{"compound": "Ca3Au3Zn2", "space_group": "Cmcm", "method": "r2SCAN", "unscreened Drude plasma energy [eV]": 3.89, "minimum principal-axis bare plasma energy ħω_p,min [eV]": 2.99, "lowest plasmon energy [eV]": 3.95, "spectral width of the transmission window above the plasmon [eV]": 0.00, "localized surface plasmon resonance quality factor −ε1/ε2 at 633 nm": 0.91, "solar energy absorption of an opaque layer [%]": 30}
{"compound": "SrCaAg2F6", "space_group": "P2_1/c", "method": "r2SCAN", "elastic stiffness C44 [GPa]": 16.7, "elastic stiffness C55 [GPa]": 10.0, "elastic stiffness C66 [GPa]": 24.1, "elastic stiffness C15 [GPa]": 1.8, "elastic stiffness C25 [GPa]": 3.1, "elastic stiffness C35 [GPa]": -2.4}
{"compound": "BiMn2ScO6", "space_group": "R3", "method": "HSE06", "size of the largest magnetic moment inside any manganese atomic sphere [Bohr magnetons]": 4.07}
{"compound": "C2H3AgN4", "space_group": "C2/c", "method": "r2SCAN+rVV10", "nearest-neighbour C–H distance [Å]": 1.09, "first-neighbor distance r(N–N) [Å]": 1.30, "nearest-neighbour C–N distance [Å]": 1.33, "nearest-neighbour Ag–N distance [Å]": 2.21}